According to HSE06 on r²SCAN geometries, a Zn atom (bonded to 4 O; 3.36 Å from the defect) at an O vacancy holding one H (charge +1; as H on metal; the missing O was bonded to 1 Ga and 2 Zn; nearest metals Ga at 1.8 Å, Zn at 1.9 Å, Zn at 2.6 Å, Zn at 3.4 Å and Ga at 3.4 Å) in Ga-Zn-O in the amorphous phase (Ga:Zn at. ratio 1:2) (remark: such values missed their lab check; a learned potential made the glass) has a nuclear quadrupole coupling constant C_Q of ⁶⁷Zn of 26.0 MHz. According to RPBE//rev-vdW-DF2, Rh(EtCp)(chd) adsorbed on Rh(111) precovered with 1.3 (EtCp) per nm² (1.57 nm² cell, chd: 1,3-cyclohexadiene) (remark: the same calculation in rev-vdW-DF2 missed its lab check on clean surfaces) has an energy of adsorption (negative = exothermic) of 0.97 eV and an E_ads − E_ads(clean surface), positive if weaker of 0.43 eV. According to PBE0-D3(BJ)//ωB97X-D3(BJ), gaseous Zr(OMe)4(NCMe) (name: (acetonitrile)tetramethoxozirconium) (remark: not checked against measurements; the ion may have a lower form) has an adiabatic electron affinity (AEA) for forming the rearranged anion of 0.32 eV. According to PBEsol, C migration by the interstitial mechanism in zinc-blende InP in F-43m (path: the lowest for long-range travel, charge 0) (remark: a change of spin could lower the barrier) has a migration energy barrier of 1.07 eV. At the optB86b-vdW on r²SCAN geometries level, vacancy-assisted Sb migration in titanium carbide in No. 225 (occupying the Ti lattice site, associated with a missing Ti atom) (remark: not checked against measurements) shows a vacancy–solute binding energy, positive for attraction of 1.74 eV. At the r2SCAN level, an O atom (bonded to 2 In and 2 Zn; to 1 In and 3 Zn without the defect; 3.74 Å from the defect) at an O vacancy (charge +2; the missing O was bonded to 1 Ga and 3 Zn; nearest metals Zn at 2.3 Å, Zn at 2.4 Å, Zn at 2.6 Å, Ga at 3.0 Å and Zn at 3.4 Å) in non-crystalline In–Ga–Zn oxide with [In]:[Ga]:[Zn] = 2:1:3 (remark: not checked against measurements; a learned potential made the glass; without the cell's charged background, about 0.2 eV higher per unit of positive charge; with the core hole its sign may differ) shows an O 1s XPS binding energy shift (initial-state approximation) referenced to the mean of all O sites in the defect-free film of -0.07 eV and an initial-state O 1s core-level binding energy shift relative to the same atom in the defect-free structure of 0.32 eV. At the PBEsol ΔSCF on r²SCAN+rVV10 geometries level, a surface O atom (bonded to H and Hf, and to Si of the adsorbate; 0.1 Å below the adsorbate-free surface's top heavy atom; one of 2 alike) beside intact adsorbed SiI4 on OH-terminated amorphous HfO2 (6.7 OH nm⁻²) (at a coverage of 0.84/nm²) (remark: its lab check passed, but had no case like this; one small patch, and a learned potential made the glass; at best metastable, as a reacted form is lower) shows an O 1s core ionization energy (relative to the vacuum level of the surface with no adsorbate, calibrated using one experimental peak) of 536.87 eV and a XPS chemical shift of O 1s from the substrate component of 2.35 eV. At the DD-PBE0 level, Cl_O in amorphous In-Ga-Zn-O (In:Ga:Zn = 4:1:1) (fourfold O site in the pristine host, with Zn at 1.96 Å and In at 2.09, 2.14 and 2.20 Å) (remark: a learned potential made the glass; not checked against measurements; one site in one model; includes a lasting rearrangement of the glass) shows a Fermi level, counted upwards from the conduction band minimum, at which the ion takes two electrons and parts into a neutral O vacancy and a distant ion (charge +1) of 0.47 eV.